{"compound": "an intermediate of the gas-phase ligand exchange WO(CH3)Cl3 + Al(CH3)3 → WO(CH3)2Cl2 + Al(CH3)2Cl", "system": "singlet, with both the old and the new bonds", "method": "r2SCAN-D4//ωB97X-D3(BJ)", "remark": "not checked against measurements", "enthalpy at 298 K with respect to the infinitely separated reactants [kJ/mol]": -27.5}
{"compound": "the product complex of the gas-phase protolysis Co(Me-amd)2 + HI → Co(Me-amd)I + HMe-amd", "system": "quartet; HMe-amd: N,N'-dimethylacetamidine, Me-amd: N,N'-dimethylacetamidinate", "method": "PBE0-D3(BJ)//ωB97X-D3(BJ)", "remark": "not checked against measurements", "enthalpy at 298 K with respect to the infinitely separated reactants [kJ/mol]": -182.0}
{"compound": "exit-channel complex of the gas-phase TiHCl₃ + SiH₄ → TiH₂Cl₂ + SiH₃Cl ligand exchange", "system": "in the singlet electronic state", "method": "PBE0-D3(BJ)//ωB97X-D3(BJ)", "remark": "not checked against measurements", "enthalpy at 298 K with respect to the infinitely separated reactants [kJ/mol]": 71.5}
{"compound": "the product complex of the gas-phase ligand exchange Al(C2H5)3 + SiCl(CH3)3 → Al(C2H5)2Cl + Si(CH2CH3)(CH3)3", "system": "singlet", "method": "r2SCAN-D4//ωB97X-D3(BJ)", "remark": "not checked against measurements", "enthalpy at 298 K with respect to the infinitely separated reactants [kJ/mol]": -95.9}
{"compound": "the reactant complex of the gas-phase protolysis SiCl(OH)3 + H2O → Si(OH)4 + HCl", "system": "singlet", "method": "ωB97M-V//ωB97X-D3(BJ)", "remark": "not checked against measurements", "enthalpy at 298 K with respect to the infinitely separated reactants [kJ/mol]": -28.7}
{"compound": "reactant complex of the gas-phase abstraction MoHCp(CO)3 + Cl → MoCp(CO)3 + HCl", "system": "doublet spin state", "method": "ωB97M-V//ωB97X-D3(BJ)", "remark": "not checked against measurements", "enthalpy at 298 K with respect to the infinitely separated reactants [kJ/mol]": -104.3}
{"compound": "the reactant complex of the gas-phase protolysis Ta((CH3)3CN)(N(CH3)2)3 + CH3CH(CH3)OH → Ta(CH3CH(CH3)O)((CH3)3CN)(N(CH3)2)2 + HN(CH3)2", "system": "singlet", "method": "ωB97M-V//ωB97X-D3(BJ)", "remark": "not checked against measurements", "enthalpy at 298 K with respect to the infinitely separated reactants [kJ/mol]": -34.7}
{"compound": "exit-channel complex of the gas-phase TaH(CH₃O)₄ + SiH₄ → TaH₂(CH₃O)₃ + SiH₃OCH₃ ligand exchange", "system": "in the singlet electronic state", "method": "PW6B95-D3(BJ)//ωB97X-D3(BJ)", "remark": "not checked against measurements", "enthalpy at 298 K with respect to the infinitely separated reactants [kJ/mol]": 6.9}
{"compound": "the product complex of the gas-phase ligand exchange TiCpCl3 + AlH3 → TiHCl3 + AlH2Cp", "system": "singlet", "method": "PBE0-D3(BJ)//ωB97X-D3(BJ)", "remark": "not checked against measurements", "enthalpy at 298 K with respect to the infinitely separated reactants [kJ/mol]": -5.9}
{"compound": "reactant-side complex along the gas-phase abstraction path from Al(CH₃)₂Cl + GeH₃ to Al(CH₃)₂ + GeH₃Cl", "system": "doublet spin state", "method": "ωB97M-V//ωB97X-D3(BJ)", "remark": "not checked against measurements", "enthalpy at 298 K with respect to the infinitely separated reactants [kJ/mol]": -22.0}
{"compound": "prereaction complex for the ligand exchange Zr(CH₃)₂Cl₂(g) + Al(CH₃)₃(g) → Zr(CH₃)₃Cl(g) + Al(CH₃)₂Cl(g)", "system": "in the singlet electronic state", "method": "PBE0-D3(BJ)//ωB97X-D3(BJ)", "remark": "not checked against measurements", "enthalpy at 298 K with respect to the infinitely separated reactants [kJ/mol]": -82.0}
{"compound": "product complex of the gas-phase ligand exchange MoCp2Cl2 + Si2H6 → MoHCp2Cl + SiH3SiH2Cl", "system": "in the singlet electronic state", "method": "PBE0-D3(BJ)//ωB97X-D3(BJ)", "remark": "not checked against measurements", "enthalpy at 298 K with respect to the infinitely separated reactants [kJ/mol]": -71.1}